DFT results

formula & space group & case & functional & result \\
\hline
BaMgSiS4 & P21/m, #11 & neutral sulfur monovacancy (V(S)) (site 1 of 3), supercell of 28 atoms & HSE06 & calculated widest band gap in the vicinity of the Fermi level 3.287 eV; calculated HOMO-LUMO gap 3.287 eV \\
Ca2Au4AgGa3 & P-4m2 & neutral Ga interstitial, 30-atom cell & LDA & density of electronic states g(E) within roughly 0.4 eV on either side of the Fermi level 0.388 states/eV per atom \\